Computed values

r2SCAN meta-GGA gives Sc6Co16Si7 in Fm-3m a magnetic moment of 0.00 Bohr magnetons per atom.